MnSn4Te5 (space group #79)
functional: r2SCAN+rVV10
shortest Mn–Te bond length: 2.93 Å
shortest Sn–Te bond length: 3.10 Å

BaAu3P (space group #63)
functional: r²SCAN
shortest Au–P bond length: 2.42 Å
shortest Ba–P bond length: 3.47 Å